chalcopyrite-type CuPN2, Cu-site Te, 1 in 8 by r2SCAN => net magnetic moment of the simulation cell (spin only) 1 μB, max. atomic spin moment ms 0.185 μB
Ir2Cu3Al3 (P3m1, trigonal) by HISS => average DOS within approximately ±0.2 eV of the Fermi level 0.234 states/eV per atom
(010) Pb6Se5 surface (C2/m, monoclinic), 12.6 Å film by HSE06 => calculated electronic band gap 0.49 eV
Na3WO3F3 (R3, rhombohedral) by PBEsol (remark: doubtful) => harmonic average of the effective mass of holes over crystal directions 9.160 m₀
(010) K2PbSeTe surface (P21/m, monoclinic), 6.8 Å film by HSE06 => calculated smallest direct gap 2.548 eV
Ag2In2GaSn3 (C222, orthorhombic) by HSE06 (remark: doubtful: it relaxed to a cell whose proportions differ from the given one's by over 8%) => formation energy 0.11 eV per atom
(001) Sc2ZnN surface (Cmcm, orthorhombic), 4.4 Å film by r²SCAN+D3(BJ) => average DOS within approximately ±0.2 eV of the Fermi level 0.923 states/eV per atom
L12 Mn3Pt (Pm-3m) by PBEsol+DMFT => long-time d-shell moment in the paramagnet (maximum over sites) 3.769 μB, largest instantaneous d-shell magnetic moment 3.886 μB
PdNiGe (P-62m, hexagonal) by r2SCAN => average DOS within approximately ±0.2 eV of the Fermi level 0.279 states/eV per atom
SnGe (P63/mmc), (10-10) surface, 11.2 Å film, hydrogen-capped by optB88-vdW => E_vac − E_VBM 4.30 eV
Cs2Rb2OBr2 (I4/mmm) by TPSS (remark: doubtful: it includes the strain energy of another functional's geometry) => formation energy -1.52 eV per atom
In3Ga2P4As (Cm, monoclinic), neutral In-on-Ga antisite (site 1 of 2), 30-atom cell by PBEsol => calculated widest gap in the density of states around EF 0.651 eV, calculated energy gap between occupied and unoccupied states 0.651 eV
(110) W5Mo surface (C2/m, monoclinic), 12.0 Å film by HSE06 => calculated electronic band gap 0.00 eV
δ-Sb2Te, Sb-site In (site 2 of 3), 1 in 24 by rVV10 => average DOS within approximately ±0.4 eV of the Fermi level 0.219 states/eV per atom
TlCuS (P4/nmm, tetragonal), two-dimensional structure, 1 layer by rVV10 => cleavage energy 0.51 J m-2
Al4Zr2C5 (R-3m, rhombohedral), Zr-site Au, 1 in 8 by r2SCAN => a 3.344 angstrom, unit cell dimension c 41.01 angstrom, average of the 6 shortest interatomic distances from the doping site 2.456 angstrom, volume change per atom 0.092 %
alpha-MoB2 (P6/mmm, hexagonal) by LDA => average DOS within approximately ±0.4 eV of the Fermi level 0.470 states/eV per atom
MgPdAuZn, (110) film, about 13 Å thick, with Ag for the outermost Au by BEEF-vdW => electron work function 4.41 eV
(100) MgZnO2 surface (P-4m2, tetragonal), 14.6 Å film by HSE06 => E_vac − E_VBM 6.56 eV
Pt14BiSi20 (P1, triclinic), far pair by r²SCAN-L => average DOS within approximately ±0.4 eV of the Fermi level 0.267 states/eV per atom
KZn4P3 (R-3m, rhombohedral), P-site As (6-fold site), 1 in 12 by HSE06 => calculated widest gap in the density of states around EF 1.169 eV, calculated energy gap between occupied and unoccupied states 1.169 eV
LaScPd6 (P4/mmm, tetragonal), neutral Pd vacancy (next to 8 Pd and 4 Sc), 32-atom cell by OFR2 => average DOS within approximately ±0.4 eV of the Fermi level 0.421 states/eV per atom
Ba2AuSi (R3m, rhombohedral), neutral Ba vacancy (site 2 of 2), 28-atom cell by HSEsol => average DOS within approximately ±0.4 eV of the Fermi level 0.528 states/eV per atom
(11-20) BaCuZn2 surface (R3m, rhombohedral), 6.5 Å film by r2SCAN => average DOS within approximately ±0.2 eV of the Fermi level 0.430 states/eV per atom
ZrTaO4 (P-1, triclinic) by r2SCAN => a 4.840 angstrom, unit-cell edge length b 5.776 angstrom, unit cell dimension c 5.802 angstrom
Sr2IrNi3Sn4 (P-4m2, tetragonal) by r2SCAN => a 4.453 angstrom, unit cell dimension c 10.61 angstrom
Rb2TaF2Br4 (C2/m, monoclinic), Br-site Te (site 2 of 2), 1 in 16 by r²SCAN+SOC => average DOS within approximately ±0.4 eV of the Fermi level 0.260 states/eV per atom
Ta4CrFe3 (P4/mmm, tetragonal), neutral interstitial C atom, 32-atom cell, from the pure elements by r2SCAN => formation energy -0.69 eV
Cs3SO4F (P-43m), neutral O interstitial, 36-atom cell by optPBE-vdW => net magnetic moment of the simulation cell (spin only) 2 μB
ZrAuGa (F-43m, cubic) by r2SCAN => calculated electronic band gap 0.79 eV
(100) In4PAs3 surface (Pmn21, orthorhombic), 8.5 Å film by HISS => calculated electronic band gap 1.85 eV
(001) ZrBi surface (P4/nmm, tetragonal), 6.3 Å film by PBEsol => electron work function 4.53 eV